First-principles data

[rev-vdW-DF2] hydroxylated (101) face of α-cristobalite SiO2 with 4.9 OH nm⁻² present as single silanols, band of the O-H stretch of weakly hydrogen-bonded OH bonded to Si (3 modes per cell) at the reacting site before the step O-HfBr3* + H2O → O-HfBr2(OH)* + HBr (earlier: HfBr4 binds at O-H and loses Br as HBr), supercell cross-section 1.6 nm² (remark: such values missed their lab check in r2SCAN+rVV10): mean harmonic wavenumber weighted by IR intensity = 3626 1/cm